Computed values

HfGe (Fm-3m) by r2SCAN -> volume-normalised absorption cross-section of a small spherical particle in water over 400–700 nm 13 μm²/μm³, volume-normalised absorption cross-section of a small spherical particle in water over 700–1350 nm 5.4 μm²/μm³
Sc4PdInGa2 (#166) by r2SCAN -> volume-normalised absorption cross-section of a small spherical particle in water over 400–700 nm 15 μm²/μm³, volume-normalised absorption cross-section of a small spherical particle in water over 700–1350 nm 6.2 μm²/μm³